With r²SCAN with HSE06 band edges, we obtain for Au replacing Al in luzonite-type Ga₀.₇₅Al₀.₂₅As (chemically ordered alloy, elemental reservoirs (Δμi = 0 for all species)) (remark: not checked against measurements) a formation energy with the Fermi level at midgap of 2.55 eV and a q minimizing the formation energy E_f(q) at EF = Eg/2 above the VBM of -1 e.
Calculations on interstitial Mn in Ga3AlP4 (P-43m) (an ordered alloy, with the pure elements as reservoirs) with DFT-HSE06 (remark: a lower state may be missing; a hybrid suits this metal reservoir poorly; not checked against measurements) yield a formation energy with the Fermi level at midgap of 1.40 eV, a q minimizing the formation energy E_f(q) at EF = Eg/2 above the VBM of 2 e, a defect formation energy at the valence band maximum (q = +2) of -0.89 eV, a defect formation energy at the valence band maximum (q = +1) of 0.43 eV and a defect formation energy at the valence band maximum (q = 0) of 2.41 eV.
Calculations on Cr replacing Ga in tetragonal ordered Ga₀.₅Al₀.₅Sb (P-4m2) (chemically ordered alloy, elemental reservoirs (Δμi = 0 for all species)) with r²SCAN+rVV10 with HSE06 band edges (remark: not checked against measurements) yield a formation energy with the Fermi level at midgap of 1.70 eV and a q minimizing the formation energy E_f(q) at EF = Eg/2 above the VBM of 0.00 e.
With rev-vdW-DF2 with HSE06 band edges, we obtain for Ag replacing Zn in sphalerite (ZnS) (atoms exchanged with reservoirs of the pure elements) (remark: not checked against measurements) a formation energy with the Fermi level at midgap of 1.91 eV and a q minimizing the formation energy E_f(q) at EF = Eg/2 above the VBM of -1 e.
Calculations on As on O's site in Pb2ZrTiO6 (R3m) (on the 9b site with 1 Zr + 1 Ti + 1 Pb neighbours at a mean 2.19 Å, in the growth that favours it most, with chemical potentials relative to the elements of -0.07 eV for As and -2.35 eV for O) with r²SCAN with HSE06 band edges (remark: not checked against measurements) yield a formation energy with the Fermi level at midgap of 3.53 eV.
Calculations on Te replacing Sb in tetragonal ordered AlSb₀.₅As₀.₅ (P-4m2) (chemically ordered alloy, elemental reservoirs (Δμi = 0 for all species)) with rev-vdW-DF2 with HSE06 band edges (remark: not checked against measurements) yield a formation energy with the Fermi level at midgap of -0.40 eV and a q minimizing the formation energy E_f(q) at EF = Eg/2 above the VBM of 1 e.
Calculations on Gd replacing Mg in MgAl₂O₄ spinel (Fd-3m) (atoms exchanged with reservoirs of the pure elements) with r²SCAN with HSE06 band edges (remark: the guest's 4f shell is frozen; not checked against measurements) yield a formation energy with the Fermi level at midgap of -0.04 eV and a q minimizing the formation energy E_f(q) at EF = Eg/2 above the VBM of 1 e.
With r²SCAN with HSE06 band edges, we obtain for Li replacing Sc in monoclinic ordered Sc₀.₁₂₅Al₀.₈₇₅N (Cm) (chemically ordered alloy, elemental reservoirs (Δμi = 0 for all species)) (remark: not checked against measurements) a formation energy with the Fermi level at midgap of 4.24 eV and a q minimizing the formation energy E_f(q) at EF = Eg/2 above the VBM of -2 e.